* rhombohedral copper chromium selenide (CuCrSe2) in R3m, under an applied pressure of 5 GPa: DFT-HSE06 net magnetic moment μ 0.75 μ_B/atom
* CsK2Cu3As2 in R-3m: DFT-PBEsol volume per atom 25.0 Å³ per atom
* orthorhombic vanadium molybdenum niobium carbide (VMoNbC3) in Imm2: DFT-r2SCAN D(E) averaged from about 0.2 eV below to about 0.2 eV above E_F 0.525 states/eV per atom, Drude ħω_p (rms average over x, y and z) 5.833 eV, direction-averaged resistivity scaling figure of merit (ρ_0λ) 7.529 10⁻¹⁶ Ω m²
* orthorhombic SiH3Br in Pmn2_1: HSE12s theoretical direct gap E_g,dir 5.917 eV
* CsIF6 in R-3m: HISS+SOC theoretical direct gap E_g,dir 5.285 eV
* tetragonal BiOBr in P4/nmm: HSEsol theoretical direct gap E_g,dir 3.372 eV [measured: smallest direct gap 3.0 eV (293 K, optical absorption)]
* tetragonal titanium germanide (Ti2Ge) in I4/mcm: PET-MAD-S 1.6 (machine-learned potential) (remark: without LO-TO splitting) maximum zone-center phonon frequency (no LO-TO splitting) 328 cm-1
* SrIr2Si2 in I4/mmm: DFT-PBEsol (remark: without LO-TO splitting) maximum zone-center phonon frequency (no LO-TO splitting) 401 cm-1